When Sn-doped InN (P63mc, 6.25% of In sites substituted, 2.0×10²¹ cm⁻³) (without spin-orbit coupling, periodic arrangement of neutral dopant atoms, undoped bulk r2SCAN cell dimensions) is calculated with TASK on r2SCAN geometries (remark: the same calculation in HSE06 missed its lab check), the calculated ΔE<sub>g</sub> on doping (host-like band edges) is -0.189 eV.
When bulk BAs (F-43m) in which Ge substitutes for 3.12% of the B (N_Ge = 1.1×10²¹ cm⁻³) (without spin-orbit coupling, periodic arrangement of neutral dopant atoms, undoped bulk r2SCAN cell dimensions) is calculated with TASK on r2SCAN geometries (remark: the same calculation in HSE06 missed its lab check), the calculated ΔE<sub>g</sub> on doping (host-like band edges) is -0.092 eV.